According to HSE06, CaYSe2 [P4/mmm] has a density of states within about 0.2 eV of the Fermi level of 0.242 states/eV per atom and a mean Fermi velocity of 9.779 10⁵ m/s.